adsorbate-free monoclinic HfO2(-111), band of the symmetric Si-C stretch of CH3 bonded to Si (one mode per cell) at the reacting site after the step SiMe2(NMe2)2 → SiMe2(NMe2)* + NMe2*, cell area 1.3 nm² by PBEsol (remark: not checked against measurements; the product may have lower forms; rough, from few k-points) => per-cell infrared absorption intensity summed over x and y in the surface plane 51 km/mol
hydroxylated (101) face of α-cristobalite SiO2 with 4.9 OH nm⁻² present as single silanols, band of the antisymmetric Hf-O stretch of O bonded to C and Hf (one mode per cell) at the reacting site after the step O-Hf(OMe)3* → O-HfH(OMe)2* + H2C=O (earlier: Hf(OMe)4 monomer binds at O-H and loses OMe as MeOH), cell area 1.6 nm² by PBEsol (remark: not checked against measurements; another conformer than in r2SCAN+rVV10; the product may have lower forms; less sure, as it couples to atoms that were held) => integrated IR absorption intensity per cell, polarised along the surface normal 0.3 km/mol
β-Si3N4(0001) functionalized with NH2 at 6.0/nm² and NH at 6.0/nm², band of the antisymmetric Hf-N stretch of NH2 bonded to Hf (2 modes per cell) at the reacting site before the step N-H* + N-Hf(NH2)3* → (N)2Hf(NH2)2* + NH3 (earlier: HfCl4 binds at N-H and loses Cl as HCl, then NH3 replaces the grafted group's Cl with NH2, releasing HCl (three times)), cell area 1.5 nm² by r2SCAN+rVV10 (remark: not checked against measurements; less sure, as it couples to atoms that were held) => integrated IR absorption intensity per cell, polarised along the surface normal 6.3 km/mol
clean Si(001)-2×1, with its top two layers of Ge, band of the Ge-H stretch of GeH bonded to three Ge (one mode per cell) at the reacting site after the step AsH3(g) → AsH2* + H* (at the two atoms of one dimer (bare Ge and bare Ge)), cell area 2.4 nm² by PBEsol (remark: not checked against measurements; the product may have lower forms; rough, from few k-points) => per-cell infrared absorption intensity summed over x and y in the surface plane 60 km/mol
amorphous InGaZnO4 with 6.9 OH/nm², band of the antisymmetric C-H stretch of CH3 bonded to C (4 modes per cell) at the reacting site after the step O-AlMe(OiPr)* + H2O → O-Al(OH)(OiPr)* + CH4 (earlier: AlMe2(OiPr) monomer binds at O-H and loses Me as CH4), cell area 1.2 nm² by PBEsol (remark: not checked against measurements; one small patch, and a learned potential made the glass; the product may have lower forms) => integrated IR absorption intensity per cell, polarised along the surface normal 8.7 km/mol
bare Mo(110), band of the C-H stretch of CH3 bonded to Mo and Si (the higher in wavenumber of 2 such; 2 modes per cell) at the reacting site before the step Cl* + SiMe3* → SiMe3Cl (earlier: SiMe3Cl dissociates at its bond to Cl), 1.1 nm² cell by PBEsol (remark: not checked against measurements) => integrated IR absorption intensity per cell, polarised along the surface normal 3.1 km/mol
α-Al2O3(0001) (hydroxylated, bridging OH: 15.3 nm⁻²), band of the umbrella of CH3 bonded to O (mixed with the antisymmetric deformation of CH3 bonded to O; 2 modes per cell) at the reacting site after the step O-H* + SiPh(OMe)3 → O-SiPh(OMe)2* + MeOH, cell area 1.4 nm² by rev-vdW-DF2 (remark: not checked against measurements; the product may have lower forms) => integrated IR absorption intensity per cell, polarised along the surface normal 0.7 km/mol
pristine Ru(0001) slab, band of the Ru-C stretch of CH bonded to two C and Ru (mixed with the skeletal bend at CH bonded to two C and Ru; the higher in wavenumber of 2 such; one mode per cell) at the reacting site after the step RuCp2 → Ru(C5H5)* + C5H5*, cell area 1.0 nm² by PBEsol (remark: not checked against measurements; the product may have lower forms) => integrated IR absorption intensity per cell, polarised along the surface normal 0.0 km/mol
H/Ge(100)-(2×1) at 1 ML coverage (one H on each dimerized Ge), band of the antisymmetric Hf-N stretch of N bonded to two C and Hf (mixed with the N-C stretch of CH2 bonded to C and N; one mode per cell) at the reacting site after the step Ge-H* + Hf(NEtMe)4 → Ge-Hf(NEtMe)3* + HNEtMe, cell area 1.3 nm² by r2SCAN+rVV10 (remark: not checked against measurements; the product may have lower forms) => integrated IR absorption intensity per cell, polarised along the surface normal 0.3 km/mol